Calculations on K2InTaSe4 [I-42m] with HSE06 hybrid DFT yield a calculated Eg (direct) of 2.41 eV.